{"formula": "AlYO₃", "sg": "R-3c", "xc": "r2SCAN", "remark": "without LO-TO splitting", "top zone-centre optical mode [cm^-1]": 780}
{"formula": "Ba3Ti2SnO9", "sg": "Cmm2", "xc": "PBEsol", "cell volume per atom [A^3/atom]": 13.2}